Crystal; Space group; Case; Theory; Remark; Result
AlAs; -; vacant arsenic site, net magnetization 0 μB (q = +3), 1 μB (q = +2); r²SCAN; "one charge is never the lowest (negative U); other motions may carry the capture; such barriers missed their lab check, and real ones can be far lower"; non-radiative electron-capture barrier by Marcus theory, starting from charge state +3 0.69 eV
free-standing (111) slab of monoclinic (P21/c) ZrO₂ with 6 cation layers; -; bare, doped with 2 N for O and 1 O vacancy per 49 Å² cell, dopants in the middle layers; r2SCAN+rVV10; not checked against measurements; "mean cation coordination number of N 4; mean nitrogen bond length ⟨d⟩ 2.165 Å; average Bader effective charge of N -1.71 e; shortest distance from O vacancy to N 2.24 Å; minimum N–N separation 3.82 Å; mean change of the bond vectors well away from the dopants 0.04 Å"
α-cristobalite SiO₂(101) surface with 4.9 single silanol groups per nm²; -; "band of the rock of CH2 bonded to C and N (mixed with the rock of CH3 bonded to C; the higher in wavenumber of 2 such; one mode per cell) at the reacting site after the step O-SiMe3* + SiH2(NEt2)2 → O-SiH2(NEt2)* + SiMe3(NEt2) (earlier: SiMe3(NMe2) binds at O-H and loses NMe2 as HNMe2), 1.6 nm² supercell"; GGA-PBEsol; "not checked against measurements; the product may have lower forms; rough, from few k-points"; sum of the two in-plane components of the infrared intensity per cell 27 km/mol
adsorbate-free (100) surface of Si₀.₅Ge₀.₅ with p(2×2)-ordered tilted dimers; -; "Ti atom (in Cl3Ti; bonded to 3 Cl, and to 2 Ge and 2 Si of the surface) of reacted TiCl4 (split into Cl3Ti (on Ge and Si) and Cl (on Si)), coverage 0.82 × 10¹⁴ cm⁻²"; r2SCAN ΔSCF on r2SCAN+rVV10 geometries; "not checked against measurements; one random arrangement of the alloy; other products may be lower; less sure for a transition metal in a compound"; Ti 2p3/2 initial-state shift vs. Ti bound to 4 Cl in TiCl₄(g) -0.81 eV
c-BN; -; boron-site barium; HSE; this charge state isn't settled; "nearest-neighbor Ba-N distance (charge state +3) 2.07 Å; Δr(Ba) from the lattice site, q = +3 0.03 Å; nearest-neighbor Ba-N distance (charge state +1) 1.88 Å; Δr(Ba) from the lattice site, q = +1 0.36 Å; nearest-neighbor Ba-N distance (charge state -1) 2.08 Å; Δr(Ba) from the lattice site, q = -1 0.02 Å"
loss of one I atom from adsorbed Al(CH₂CHCH₂)I to the surface, forming Al(CH₂CHCH₂)* and I*, on Al-terminated Ni₂Al₃(10-11); -; -; r2SCAN+rVV10//rev-vdW-DF2; this method puts whole depositions too far uphill; reaction energy at infinite separation of the adsorbed species -0.01 eV
bare Al(111); -; ordered monolayer of the phosphonic acid C8H19O3P (R-PO(OH)2 → RPO3H* + ½ H2, R = octyl), 4.84 molecules per nm², 1 per cell; r2SCAN+rVV10 on rev-vdW-DF2 geometries; "this kind of calculation missed its lab check; such changes were mostly too negative; a thicker slab binds a little more weakly"; ΔΦ -2.22 eV
amorphous indium gallium oxide with an atomic In:Ga ratio of 1:1; -; "In atom (with a share of the trapped electrons; neighbours O at 2.10, 2.11 and 2.13 Å; nearest metal In at 2.76 Å; 1.49 Å from the defect) at an O vacancy with one H 3.4 Å away (charge -1; as H on metal; the missing O was bonded to 3 In and 1 Ga; the metals nearest to the vacant site are In at 1.5 Å, In at 2.0 Å, Ga at 2.2 Å, In at 3.3 Å and Ga at 3.6 Å)"; r2SCAN ΔSCF; "not checked against measurements; a learned potential made the glass; metals trap two of the electrons, and in HSE06 such forms are almost never as stable as charge +1; without the cell's charged background, about 0.2 eV higher per unit of positive charge"; ΔEB(In 3d) with respect to the pristine-film In average -0.25 eV
HfZrO4; Pc; C on O's site, on the O site with 2 Hf + 2 Zr neighbours at a mean 2.19 Å, net spin 0 μB at charge +4 and 1 μB at charge +3, in a metastable form at charge +4; DD-r2SCAN; "it has rearranged away from the named sites; the host also self-traps holes; such values missed their lab check"; "vertical transition energy for radiative hole capture, initial charge state +3 1.24 eV; vertical hole photoionization energy of the defect in charge state +4 4.29 eV"
N substituting for O together with added H near the amorphous SiO₂/amorphous InGaZnO₄ interface (structural model 2); -; distance from interface 2 into the amorphous InGaZnO₄: 3.5 Å; HISS; "one site in one model; a metastable level in HSE06; the passivant doesn't stay bonded at the defect; includes a wider rearrangement of the stack; its depth differs with its charge; the same calculation in HSE06 missed its lab check"; Fermi level above the amorphous InGaZnO₄ VBM at which charge states +3 and +2 have equal formation energy 2.52 eV
Sb interstitial in amorphous SiBCN with an H content of 8%; -; cell average, taking the minimum-energy configuration from each cell; r2SCAN+rVV10 on r2SCAN geometries; "not checked against measurements; the glass is a bond-switching model; the guest binds to a flaw of the glass in some cells; an electronic state is unsure; charge or spin leaves the guest in some cells"; trap level Et − Ev (+/0) 0.69 eV
adsorbate-free (0001) surface of the α polymorph of Al₂O₃; -; "band of the rock of CH3 bonded to Si (the 3rd highest in wavenumber of 3 such; one mode per cell) at the reacting site after the step SiMe3(NMe2) → SiMe3* + NMe2*, 1.4 nm² supercell"; rev-vdW-DF2; "not checked against measurements; other bonds also changed, which the equation doesn't show; the product may have lower forms"; infrared band strength per cell for out-of-plane polarisation 0.0 km/mol
GaN (P63mc) at a doping level of 2.7×10²¹ cm⁻³ (6.25% substitution of N by Bi); -; non-SOC calculation, ordered array of neutral impurities, host at its undoped r2SCAN lattice constants; r²SCAN; "not checked against measurements; the doped cell is a semimetal"; "computed mean energy of the lowest Bi p level in the gap (above the valence band edge) 0.80 eV; computed bottom of the lowest Bi p level in the gap (above the valence band edge) -0.11 eV; computed top of the lowest Bi p level in the gap (above the valence band edge) 1.37 eV; filling of the lowest Bi p level in the gap 100 %; share on Bi of the lowest Bi p level in the gap 34 %"
AlN; -; germanium–zinc complex (Ge_Al–Zn_Al), charge state 0; r²SCAN; such values missed their lab check, which had only other elements; "initial-state Al 2p BE shift vs. pristine bulk (one atom, 2.7 Å from defect center) -0.04 eV; average change in aluminum 2p binding energy from its perfect-crystal value for 2 atoms 3.4 Å from the defect center (initial-state approximation) -0.21 eV; average change in aluminum 2p binding energy from its perfect-crystal value for 4 atoms 4.1 Å from the defect center (initial-state approximation) -0.25 eV; initial-state Al 2p BE shift vs. pristine bulk (one atom, 4.6 Å from defect center) -0.24 eV"
free-standing (110)-cut membrane of rutile-structured SnO₂ (P42/mnm) comprising 6 cationic layers; -; unpassivated slab, 2×1 in-plane supercell, 1 Ge in place of Sn per 43 Å², dopants in the outermost cation plane; r2SCAN+rVV10; not checked against measurements; "mean bond-vector displacement upon doping in cation plane 1 from the face nearest the dopants 0.09 Å; mean bond-vector displacement upon doping in cation plane 2 from the face nearest the dopants 0.02 Å; mean bond-vector displacement upon doping in cation plane 3 from the face nearest the dopants 0.01 Å; mean bond-vector displacement upon doping in cation plane 4 from the face nearest the dopants 0.00 Å; mean bond-vector displacement upon doping in cation plane 5 from the face nearest the dopants 0.00 Å; mean bond-vector displacement upon doping in cation plane 6 from the face nearest the dopants 0.00 Å"
amorphous gallium zinc oxide with an atomic Ga:Zn ratio of 1:1; -; "O atom (bonded to 3 Ga; 2.66 Å from the defect) at an O vacancy (charge 0; the missing O was bonded to 2 Ga and 1 Zn; nearest metals Ga at 1.7 Å, Zn at 1.9 Å, Ga at 2.9 Å, Ga at 3.0 Å and Ga at 3.6 Å)"; LAK on r2SCAN geometries; "such values missed their lab check; a learned potential made the glass; includes a lasting rearrangement of the glass"; electric quadrupole coupling constant C_Q of the O-17 nucleus 4.47 MHz
aqueous-phase reaction Sn(OH)₃-OSn(OH)₃ + H2C2O4 breaking the Sn-O bond (cluster model of SnO₂); -; 3 extra explicit H2O, [etchant] = 1 M, incoming ligand coordinates to the metal first; r2SCAN-D4/SMD//B3LYP-D4; "this method missed its lab check; no saddle was found, so a constrained structure stands in for it; includes the metal's uptake of water; the metal may hold too few waters; forms with a further bridge, which can be much lower, were left out"; free energy at 25 °C of the third activated complex (cleavage of the Sn-O bond) with the separated reactants taken as zero -108.3 kJ mol⁻¹
amorphous GeSe network; -; reaction Ge-Ge + H2S → Ge-SH + H-Ge of one molecule with one Ge-Ge bond, at one 2.5 Å bond picked for a low product and as typical, with the attacked Ge bonded to 3 Se and 1 Ge, and the leaving Ge to 4 Ge at angles of 82°, 107° and 112° to the bond; transition-state theory on r2SCAN+rVV10; "not checked against measurements; a learned potential made the glass; no tunnelling or back reaction"; "common logarithm of the preexponential factor A in s⁻¹ (T = 25 °C, zero-point contribution included) 13.7; lg k at 400 °C (rate constant k in s⁻¹, reactant molecule already beside the bond) 7.3; log10 of the reaction rate per bond in s⁻¹ at 400 °C, in equilibrium with the gas at 1 bar -8.5; common logarithm of the preexponential factor A in s⁻¹ (T = 400 °C, zero-point contribution included) 13.1; lg k at 900 °C (rate constant k in s⁻¹, reactant molecule already beside the bond) 9.6; log10 of the reaction rate per bond in s⁻¹ at 900 °C, in equilibrium with the gas at 1 bar -2.7"
CCTBA on a clean Rh(111) surface; -; 1.01 intact molecules per nm²; r2SCAN+rVV10; "partly dissociated, with a bond stretched by over 18%; at best metastable, as a reacted form is lower in r2SCAN+rVV10"; "deformation energy of the surface 0.50 eV; energy cost of distorting the adsorbate from its free geometry to its adsorbed geometry 7.73 eV; adsorbate-slab interaction energy, excluding deformation energies -14.74 eV"
the reaction Co(CH2CHCH2)(CO)3(g) + 2 SiH3CH3(g) → CoSi2(s) + 5/2 C2H4(g) + 3 CO(g) + 7/2 H2(g); -; -; r2SCAN+rVV10//rev-vdW-DF2; this method missed its lab check, putting depositions too far uphill; "reaction energy (electronic) 3.18 eV; reaction Gibbs energy at 200 °C with all gaseous species at partial pressures of 1 bar -0.85 eV; reaction Gibbs energy at 300 °C with all gaseous species at partial pressures of 1 bar -1.60 eV; reaction Gibbs energy at 400 °C with all gaseous species at partial pressures of 1 bar -2.34 eV"
hydroxylated monoclinic HfO2(-111), with 2.3 terminal OH and 2.3 bridging OH per nm²; -; "band of the bend of OH bonded to two Hf (the lower in wavenumber of 2 such; 2 modes per cell) at the reacting site before the step O-H* + MoF6 → O-MoF5* + HF, 1.3 nm² cell"; rev-vdW-DF2; "not checked against measurements; other bonds also changed, which the equation doesn't show"; infrared band strength per cell for out-of-plane polarisation 49 km/mol
amorphous In-Ga oxide (In:Ga = 1:2); -; O atom (neighbours Ga at 1.86 Å (which has 5 O), In at 2.01 Å (5 O), In at 2.21 Å (5 O)), defect-free, quenched sample 2, 1 eV broadening, energy scale calibrated to ZnO's measured peak; LAK with a full core hole on r2SCAN geometries; "such values missed their lab check; a learned potential made the glass"; "O K-edge XANES onset energy at σ = 0.25 Mb 531.44 eV; centre of gravity of the oxygen K-edge X-ray absorption spectrum over 528–548 eV 538.28 eV; location of the 1st of 4 maxima in the O K-edge absorption cross-section 532.6 eV; O K-edge NEXAFS peak energy (2nd peak out of 4) 534.5 eV; photon energy at the 3rd of 4 O K-edge absorption maxima 537.5 eV; energy of the 4th of 4 peaks in the oxygen K-edge X-ray absorption spectrum 540.1 eV"
amorphous gallium zinc oxide with an atomic Ga:Zn ratio of 1:2; -; Zn atom (bonded to 4 O at 1.93 to 1.99 Å) (the lower in coupling of 2 such), quenched, defect-free, sample ID 6; r2SCAN with semicore states; "such values missed their lab check; a learned potential made the glass; the sign means little, as η is near 1"; ⁶⁷Zn quadrupole coupling C_Q (eQV_zz/h) -13.0 MHz
hexagonal La₂O₃; P-3m1, #164; yttrium–vacancy complex (Y_La–Va_O), charge +2, on the O site with 4 La at 2.37 to 2.45 Å, atom: Y with 6 O at 2.26 to 2.39 Å, part of the defect; r²SCAN; -; ground-state q_Bader(Y) 2.19 e
Ir(hfac)(CO)₂* on Ir(100); -; hfac: hexafluoroacetylacetonate; r2SCAN+rVV10//rev-vdW-DF2; the same calculation in rev-vdW-DF2 missed its lab check; "Ead (negative = bound) -4.24 eV; formation energy relative to Ir(s), CH₄(g), H₂O(g), HF(g) and H₂(g) 11.28 eV"
reaction Ti(CH3)Cl3* → TiCl3* + CH3* on Al-terminated γ-TiAl(110) precovered with 6.6 C2H5 per nm²; -; 1.37 nm² surface supercell; rev-vdW-DF2; "this method missed its lab check on clean surfaces' barriers; the surface itself rearranges; an adsorbed state may be short-lived; the barrier may be far too high, as the path may not begin at the reactant's lowest pose; the layer rearranges into a higher form than its reference, and a lower one may exist; may include a further rebuilding of the surface"; ETS − EIS, with the adsorbed reactant as initial state 3.00 eV
amorphous Ga2O3; -; O atom (bonded to 3 Ga at 1.85 to 1.90 Å), defect-free, quenched sample 8; r2SCAN with semicore states; "such values missed their lab check; a learned potential made the glass"; electric quadrupole coupling constant C_Q of the O-17 nucleus 6.04 MHz
product complex (PC) for the ligand exchange PtHF₅(g) + AlH₃(g) → PtH₂F₄(g) + AlH₂F(g); -; triplet electronic state; ωB97X-D3(BJ); -; "F–Al distance for the extra bond between the two reactants 1.74 Å; F–H bond length for the shorter additional bond between the two reactants 1.04 Å; Mayer BO (F-H, shorter additional reactant–reactant bond) 0.67; r(F-H) for the longer additional inter-reactant bond 1.30 Å; Mayer BO (F-H, longer additional reactant–reactant bond) 0.30; total Hirshfeld charge of the reactant 1 fragment -0.56 e"
Si self-diffusion along the Σ5 (210)[001] symmetric tilt grain boundary in diamond-cubic Si; -; q = 0; r²SCAN; not checked against measurements; "activation energy for diffusion along [001] (including any defect formation energy) 3.52 eV; activation energy for diffusion along [1-20] (including any defect formation energy) 3.59 eV"
luzonite Ga₀.₇₅Al₀.₂₅As; -; aluminum-site phosphorus, atomically ordered alloy; r²SCAN; -; "number of unpaired electrons in the +2 charge state 0.0; number of unpaired electrons in the +1 charge state 1; number of unpaired electrons in the 0 charge state 0.0; number of unpaired electrons in the -1 charge state 1; μ_P in the PAW sphere at defect charge state q = +1 0.10 μB; μ_P in the PAW sphere at defect charge state q = -1 0.18 μB"
arsenic vacancy with Cl added, close to the interface between Al₂O₃ and As-terminated In₀.₅Ga₀.₅As(001); -; d = 1.1 Å into In₀.₅Ga₀.₅As, interface 1: upper As-term. In₀.₅Ga₀.₅As(001)/Al₂O₃; HSE; "one site in one model; a metastable level; the glass itself may hold the carrier; includes a wider rearrangement of the stack; its depth differs with its charge; this method missed its lab check"; (+1/0) charge transition level above the VBM of In₀.₅Ga₀.₅As 0.49 eV
bare Ge(100), with buckled dimers (p(2×2)); -; one impact of a neutral 25 eV Ar atom, incident along the normal, aimed at a point 0.1 Å from the highest Ge atom, on a line that passes 0.10 Å from Ge at the top and 1.87 Å from Ge 1.6 Å below the top, slab at 0 K, at the moment of the greatest force on the projectile; r2SCAN molecular dynamics; "the slab is thin for this impact; one trajectory, not a mean"; projectile depth below the topmost host atom (negative if above) -1.34 Å